{"compound": "NbRu6Si5", "space_group": "Cmmm", "method": "DFT (PBEsol)", "density of states within about 0.4 eV of the Fermi level [states/eV per atom]": 0.564, "shear modulus (Hill average) [GPa]": 98.99, "Young's modulus (Hill average) [GPa]": 264.4, "Poisson's ratio (Hill average)": 0.336, "longitudinal speed of sound in a polycrystal [km/s]": 6.665, "transverse speed of sound in a polycrystal [km/s]": 3.316}
{"compound": "Ti3Co13", "space_group": "P-6m2", "method": "DFT (PBEsol)", "volume [Å³/atom]": 11}
{"compound": "Mg2Zn3S4Se", "space_group": "Imm2", "method": "PET-OMAD-S (machine-learned potential)", "bulk modulus [GPa]": 64}
{"compound": "A-type lanthanum(III) oxide", "system": "under biaxial strain of -1% in the (11-20) plane", "method": "DFT (PBEsol)", "energy relative to the unstrained cell [meV/atom]": 1.684, "mean in-plane stress, positive in tension [GPa]": -1.560}
{"compound": "Al6BAs7", "space_group": "R3m", "method": "hybrid DFT (HSE06)", "calculated smallest direct gap [eV]": 1.116}
{"compound": "Cd3Hg2Se5", "space_group": "Imm2", "method": "vdW-DF-cx", "formation energy [eV/atom]": -0.4}
{"compound": "MnRh4Au", "space_group": "P-1", "method": "DFT (PBEsol)", "density [g/cm³]": 13.22, "mean distance to the nearest neighbour [Å]": 2.636, "lattice constant a [Å]": 3.796, "lattice constant b [Å]": 4.674, "lattice constant c [Å]": 5.426, "mean distance from the Rh site to its 12 nearest neighbours [Å]": 2.699}
{"compound": "InAl4As4Sb", "space_group": "I-4m2", "method": "DFT (r2SCAN)", "mean electron effective mass [m_e]": 0.14}